splitting of CHNH* into co-products CH* and NH* on the (110) face of molybdenum by r2SCAN+rVV10//rev-vdW-DF2 (remark: not checked against measurements) → reaction energy relative to isolated adsorbed species, without coadsorbate interactions -1.21 eV
the reaction Ru(C6H6)(chd)* → Ru(cyclo[CCHCHCHCHCH])(chd)* + H* on Ru(0001) precovered with 1.3 C6H6 per nm², 1.59 nm² cell, chd: 1,3-cyclohexadiene by optB88-vdW//rev-vdW-DF2 (remark: this method puts whole depositions too far uphill) → reaction energy relative to isolated adsorbed species, without coadsorbate interactions -2.27 eV